First-principles data

We ran r2SCAN+rVV10 on YCoAl5 [P4/mmm] (+3% uniaxial strain along [100]) and found that its volume is 17.3 Å³ per atom.